Calculated properties

Formula	System	Functional	Shortest adsorbate-to-substrate F–Si bond distance [Å]	Longest Ir-F bond length in the adsorbate [Å]
IrF6 adsorbed on Si-terminated IrSi(011) (axes b < a < c) precovered with 10.2 H per nm²	1.57 nm² cell	rev-vdW-DF2	1.69	2.21